Computed values

| Crystal | Symmetry | System | Functional | Electronic DOS in a window of about ±0.2 eV centered on the Fermi energy [states/eV per atom] |
|---|---|---|---|---|
| rhombohedral NiTaSi | R-3m, No. 166 | - | DFT-PBEsol | 0.548 |
| orthorhombic Pt5W | Cmmm, No. 65 | (010) facet, 17.6 Å slab | HSE12s | 0.688 |